First-principles data

We ran HSE06-D3(BJ)//r²SCAN+rVV10 on the etch step (*N)SiF3 + HF(g) → *NH + SiF4(g) (HF breaking the last Si-N back bond; once the site has reacted with 2 HF) on amorphous Si3N4 terminated with 4.3 F atoms and 4.3 NH groups per nm² (at the silicon atom originally bound to fluorine at 1.57, 1.58 and 1.58 Å and to nitrogen at 1.67 Å, with the 1.67 Å bond being cleaved, 1.16 nm² slab model) (remark: r2SCAN+rVV10 missed its lab check on barriers; its edge-sharing tetrahedra may be unusually reactive; one patch of a glass that a learned potential made; one site of one small amorphous model; the surface is metastable, as it has a lower form) and found that its activation barrier (from the adsorbed state) is 1.00 eV, its transition-state energy (relative to the separated reactants) is 0.73 eV and its reverse barrier (from the adsorbed products) is 1.37 eV.
We ran HSE06-D3(BJ)//r²SCAN+rVV10 on the reaction O-InMe2* + NH2 → O-InMe(CH2)* + NH3 (hydrogen abstraction by a radical; following O-H* + InMe3 → O-InMe2* + CH4; the grafted In is bonded to one O and one OH of the surface) on α-cristobalite SiO2(101) surface with 4.9 single silanol groups/nm² (1.63 nm² supercell) (remark: not checked against measurements; depends by tenths of an eV on whether the radical is hydrogen-bonded; depends on whether the radical takes a hydrogen bond) and found that its activation barrier (from the adsorbed state) is 0.43 eV, its transition-state energy (relative to the separated reactants) is 0.21 eV, its reverse barrier (from the adsorbed products) is 0.68 eV and its overall barrier (largest rise from any state to a later one, desorption included) is 0.43 eV.
When the reaction Cl* + SiH4 → H* + SiH3Cl on Cl-covered Si0.5Ge0.5(100)-(2×1) in which both atoms of every dimer carry one Cl each (1.22 nm² supercell) is calculated with r²SCAN+rVV10 (remark: this method missed its lab check on barriers; one random arrangement of the alloy), the activation barrier (from the adsorbed state) is 1.33 eV and the transition-state energy (relative to the separated reactants) is 1.20 eV.
When the reaction C3H9OSi* + H* → C3H10OSi at a full inhibitor layer of (diethylamino)trimethylsilane (bound by SiMe3(NEt2) + H* → SiC3H9* + C4H11N; 2.5 per nm²) on amorphous HfO2 surface bearing 6.7 OH groups per nm² (1.19 nm² supercell) is calculated with rev-vdW-DF2//r²SCAN+rVV10 (remark: r2SCAN+rVV10 missed its lab check on layers' densities and losses; one patch of a glass that a learned potential made), the activation barrier is 1.17 eV, the reaction energy (to the adsorbed products) is 1.03 eV, the reaction energy (to the separated products) is 1.83 eV and the desorption energy of the gaseous product is 0.80 eV.
We ran optB88-vdW//r²SCAN+rVV10 on the reaction C2H3O2* + H2O → AcOH + OH* at a full inhibitor layer of acetic acid (bound by AcOH → C2H3O2* + ½ H2; 6.7 per nm²) on Cu (111), bare (1.48 nm² supercell) (remark: r2SCAN+rVV10 missed its lab check on layers' densities and losses; includes a rearrangement of the surface; other bonds change too) and found that its activation barrier (from the adsorbed state) is 0.43 eV.
When the reaction C2H3O2* + H2 → AcOH + H* at a full inhibitor layer of acetic acid (bound by AcOH → C2H3O2* + ½ H2; 7.6 per nm²) on Ru (0001), bare (1.57 nm² supercell) is calculated with rev-vdW-DF2//r²SCAN+rVV10 (remark: r2SCAN+rVV10 missed its lab check on layers' densities and losses; includes a rearrangement of the surface), the activation barrier (from the adsorbed state) is 1.44 eV.
We ran r²SCAN+rVV10 on the reaction O-H* + TaCl5 → O-TaCl4* + HCl (first ligand exchange) on hydroxylated (0001) surface of α-Al2O3 with a bridging OH density of 15.3 nm⁻² (1.37 nm² surface cell) (remark: this method missed its lab check on barriers; a lower path may exist) and found that its activation barrier (from an intermediate) is 0.87 eV, its transition-state energy (relative to the separated reactants) is -0.81 eV, its reverse barrier (from an intermediate) is 0.67 eV and its overall barrier (largest rise from any state to a later one, desorption included) is 0.94 eV.
We ran optB88-vdW//r²SCAN+rVV10 on the reaction OH* + aniline → NHPh* + H2O on hydroxylated hexagonal La2O3(0001) (10.0 OH/nm²) (1.20 nm² supercell) (remark: r2SCAN+rVV10 missed its lab check on barriers; includes a rearrangement of the surface; the slab has a lower form; the surface has many forms, and lower ones may exist) and found that its activation barrier (from the adsorbed state) is 0.40 eV.
We ran rev-vdW-DF2//r²SCAN+rVV10 on the reaction HfCl4 → HfCl3* + Cl* (dissociative adsorption) on bare bixbyite In2O3(111) (1.78 nm² surface cell) (remark: r2SCAN+rVV10 missed its lab check on barriers; a lower path may exist; other bonds change too) and found that its activation barrier (from the start of the path) is 0.32 eV, its transition-state energy (relative to the separated reactants) is -2.06 eV and its reverse barrier is 0.21 eV.
When the etch step (*Ge)2(*GeH)GeH + HF(g) + H2O(g) → (*Ge)(*GeH)GeHF + *GeH + H2O(g) (HF breaking the Ge-Ge back bond, with H2O as the proton's relay) on Ge(100)(2×1) with two H atoms per dimer (one on each Ge) (1.28 nm² surface cell) is calculated with HSE06-D3(BJ)//r²SCAN+rVV10 with a ωB97M-V cluster correction (remark: r2SCAN+rVV10 missed its lab check on barriers), the activation barrier (from the adsorbed state) is 2.02 eV, the transition-state energy (relative to the separated reactants) is 1.30 eV and the reverse barrier (from the adsorbed products) is 1.34 eV.
When the reaction Si2H6(g) + H* → SiH3* + SiH4(g) (exchange with a surface group; the molecule's Si atom gives one of its own H atoms to the leaving group, and takes the surface's) at a surface Si atom at a step's edge on hydrogen-terminated Si(001)-2×1 surface with SB steps in the non-rebonded configuration (4.73 nm² surface cell) is calculated with RPBE//r²SCAN+rVV10 (remark: not checked against measurements), the activation barrier (from the adsorbed state) is 1.77 eV, the transition-state energy (relative to the separated reactants) is 1.97 eV, the reverse barrier (from the adsorbed products) is 1.63 eV and the overall barrier (largest rise from any state to a later one, desorption included) is 1.97 eV.
When the reaction Ru(tmm)(CO)3 → Ru(tmm)(CO)2* + CO* (Ru(tmm)(CO)3 = tricarbonyl(trimethylenemethane)ruthenium) at a full inhibitor layer of butylamine (bound by BuNH2 → C4H10N* + ½ H2; 5.6 per nm²) on bare TiN(100) slab (1.78 nm² supercell) is calculated with r²SCAN+rVV10 (remark: not checked against measurements; from a constrained structure, not a true saddle; its electronic state is in doubt), the activation barrier (from the adsorbed state) is 3.87 eV.
When the etch step *MoF3 + *F → MoF4(g) (the Mo is an adatom, and takes F from the terrace) on Mo(110) with 3.6 F per nm² on its terrace (1.12 nm² cell) is calculated with rev-vdW-DF2//r²SCAN+rVV10 (remark: not checked against measurements; a structure isn't fully relaxed), the activation barrier is 0.38 eV and the reverse barrier (from the adsorbed products) is 0.24 eV.
When the reaction Zn(C2H5)2(g) → ZnC2H5* + C2H5* (dissociative adsorption; ZnC2H5 goes to the P atom and C2H5 to the In atom) at the two atoms of one dimer (bare In and bare P) on clean InP(001)-2×4 with mixed dimers (2.77 nm² cell) is calculated with r²SCAN+rVV10 (remark: this method missed its lab check on barriers; no saddle was found; the barrier from the intact adsorbed state is unknown), the activation barrier (from the start of the path) is 0.00 eV.
When the reaction H* + H* → H2(g) (recombinative desorption) at the two atoms of one dimer (Si-H and Si-H) on H-covered Si(001)-2×1, with one C atom in the nearest like top site that isn't bonded to the site (2.36 nm² surface cell) is calculated with RPBE//r²SCAN+rVV10 (remark: r2SCAN+rVV10 missed its lab check on barriers), the activation barrier is 2.51 eV and the reverse barrier (from the adsorbed products) is 0.65 eV.
We ran ωB97M-V//r²SCAN+rVV10 on the etch step *GeF + *O + HF(g) + H2O(g) → *GeF-F + *O-H + H2O(g) (HF splitting its H-F bond over GeF and O, with H2O as the proton's relay) on fluorine-terminated (110) face of rutile GeO2 with 5.6 bridging and 5.6 singly coordinated F per nm² (1.07 nm² surface cell) (remark: not checked against measurements; a higher saddle may lie on the way; other bonds change too; sensitive to the slab's thickness) and found that its activation barrier (from the adsorbed state) is 1.95 eV, its transition-state energy (relative to the separated reactants) is 1.08 eV, its reverse barrier (from an intermediate) is 0.07 eV and its overall barrier (largest rise from any state to a later one, desorption included) is 1.98 eV.
When the reaction NH2* + H* → NH3(g) (recombinative desorption) at two neighbouring top atoms (Ga-NH2 and Ga-H) on otherwise H-covered GaN(0001), strained by +3.0% in its plane (H on three top atoms in four, 1.11 nm² cell) is calculated with HSE06-D3(BJ)//r²SCAN+rVV10 (remark: r2SCAN+rVV10 missed its lab check on barriers), the activation barrier is 1.37 eV, the reverse barrier (from the adsorbed products) is 0.63 eV and the overall barrier (largest rise from any state to a later one, desorption included) is 2.57 eV.
We ran rev-vdW-DF2//r²SCAN+rVV10 on the reaction GeH4(g) → GeH3* + H* (dissociative adsorption) at the two atoms of one dimer (bare Si and bare Si) on clean Si(001)-(2×1) with a single substitutional P in the top layer, at the nearest equivalent site not directly bonded to the reaction site (2.36 nm² surface cell) (remark: r2SCAN+rVV10 missed its lab check on barriers) and found that its activation barrier (from the adsorbed state) is 0.35 eV, its transition-state energy (relative to the separated reactants) is -0.01 eV and its reverse barrier is 2.22 eV.
When the etch step *WO2Cl + *Cl → WO2Cl2(g) (the W is an adatom, and takes Cl from the terrace) on W(110) with 5.3×10¹⁴ Cl/cm² on its terrace (1.13 nm² surface cell) is calculated with RPBE//r²SCAN+rVV10 (remark: not checked against measurements; a higher saddle may lie on the way), the activation barrier is 1.12 eV, the reverse barrier (from the adsorbed products) is 0.14 eV and the overall barrier (largest rise from any state to a later one, desorption included) is 2.11 eV.
When the reaction N-AlCl2* + NH3 → N-AlCl(NH2)* + HCl (co-reactant's ligand exchange; following N-H* + AlCl3 → N-AlCl2* + HCl; the grafted Al is bonded to one N and two NH2 of the surface) on AlN(10-10) surface terminated by one NH2 per top-layer Al and one H per top-layer N (0.93 nm² surface cell) is calculated with rev-vdW-DF2//r²SCAN+rVV10 (remark: r2SCAN+rVV10 missed its lab check on barriers; a higher saddle may lie on the way), the activation barrier (from the adsorbed state) is 0.81 eV, the transition-state energy (relative to the separated reactants) is 0.36 eV, the reverse barrier (from an intermediate) is 0.69 eV and the overall barrier (largest rise from any state to a later one, desorption included) is 1.46 eV.
We ran r²SCAN+rVV10 on the reaction N-H* + B2H6 → N-B2H5* + H2 on amorphous Si2N2O surface terminated with 1.7 NH2, 3.4 OH and 3.4 NH groups per nm² (1.18 nm² supercell) (remark: this method missed its lab check on barriers; a lower path may exist; its edge-sharing tetrahedra may be unusually reactive; one patch of a glass that a learned potential made; other bonds change too; the slab has a lower form) and found that its activation barrier (from the adsorbed state) is 1.37 eV, its transition-state energy (relative to the separated reactants) is 0.99 eV and its largest barrier from a minimum on the path itself is 1.46 eV.
We ran optB88-vdW//r²SCAN+rVV10 on the reaction HfCp(OMe)3 → Hf(OMe)3* + C5H5* (HfCp(OMe)3 = (cyclopentadienyl)trimethoxohafnium) on bare Co(0001) (0.84 nm² cell) (remark: r2SCAN+rVV10 missed its lab check on barriers; crowded by its periodic images; the saddle covers only part of the step; the saddle may be that of another motion) and found that its activation barrier (from the adsorbed state) is 0.57 eV and its transition-state energy (relative to the separated reactants) is -1.16 eV.